Simulation summary

RPBE run on (110) A15 Mo3Ge surface finished: adsorption energy of C by RPBE = 1.40 eV, adsorption energy of O by RPBE = -0.77 eV, adsorption energy of C less that of O by RPBE = 2.17 eV
RPBE run on CaNi2Si2 (I4/mmm), (001) surface, slab: large finished: adsorption energy of C by RPBE = 2.58 eV
RPBE run on (102) DyNi4P3 surface (P4/mmm, No. 123) finished: adsorption energy of C by RPBE = 3.17 eV
RPBE run on (110) Zr3Ni3Sb4 surface (I-43d, No. 220) (remark: relaxed again to a volume 11% larger than its try's) finished: adsorption energy of C by RPBE = 2.18 eV
RPBE run on Nb3Mo3Al2 (R32), (10-11) surface finished: adsorption energy of C by RPBE = 1.22 eV
RPBE run on CaPd2Cu3 (P6/mmm) finished: adsorption energy of C by RPBE = 2.89 eV
RPBE run on (100) A15 niobium-three-tin surface finished: adsorption energy of C by RPBE = 0.95 eV
RPBE run on Mg2RhZn3 (R-3m, No. 166) (remark: +3.11 eV on another face) finished: adsorption energy of C by RPBE = 3.69 eV
RPBE run on (100) KAu4Sn2 surface (I4/mcm, No. 140) (remark: relaxed again to a volume 9% larger than its try's) finished: adsorption energy of C by RPBE = 4.49 eV
RPBE run on (010) Pt5P2 surface (C2/c, No. 15), slab: large finished: adsorption energy of C by RPBE = 2.87 eV, adsorption energy of O by RPBE = 0.06 eV, adsorption energy of C less that of O by RPBE = 2.811 eV
RPBE run on LaRhCu (Pnma), (101) surface, slab: large finished: adsorption energy of C by RPBE = 1.87 eV
RPBE run on (01-1) Ni3Pt2 surface (P-1, No. 2) finished: adsorption energy of C by RPBE = 2.25 eV